Calculated properties

1. Rb2AcYTeS3 in Pm: PBEsol speed of sound (longitudinal, polycrystalline) 3.664 km s⁻¹, isotropic aggregate V_S 2.111 km s⁻¹, Θ_D (elastic) 220.8 K
2. Y₂Ag₂Te₃Se in Cm: PBEsol speed of sound (longitudinal, polycrystalline) 3.485 km s⁻¹, isotropic aggregate V_S 1.894 km s⁻¹, Θ_D (elastic) 209.8 K
3. YScAg₄ in Cmmm: PBEsol speed of sound (longitudinal, polycrystalline) 4.280 km s⁻¹, isotropic aggregate V_S 2.206 km s⁻¹, Θ_D (elastic) 274.2 K
4. antifluorite Li₂S: PET-OMAD-S (machine-learned potential) speed of sound (longitudinal, polycrystalline) 6.850 km s⁻¹, isotropic aggregate V_S 4.300 km s⁻¹, Θ_D (elastic) 571.0 K